First-principles data

Q: What does transition-state theory on r2SCAN+rVV10 give for the reaction Ru(PhEt)(Et-chd) → Ru(PhEt)* + Et-chd (Ru(PhEt)(Et-chd) = (1-ethyl-1,4-cyclohexadiene)(ethylbenzene)ruthenium) at a full inhibitor layer of bis(dimethylamino)dimethylsilane (bound by SiMe2(NMe2)2 + H* → SiC4H12N* + C2H7N; 2.1 per nm²), less one molecule per cell, on a-SiO2 (4.1 OH/nm²) (A = 1.45 nm², P = 10 Pa) (remark: not checked against measurements; from a constrained structure, not a true saddle; one patch of a glass that a learned potential made; the constraint may raise the top; the products lie above the transition state; the reference layer relaxed to a lower form; the slab has a lower form; with estimated vibrations)?
A: The log10 of the pre-exponential factor for the reaction from the adsorbed state in s⁻¹ at 250 °C is 13.1 and the log10 of the rate constant from the adsorbed state in s⁻¹ at 250 °C is -17.2.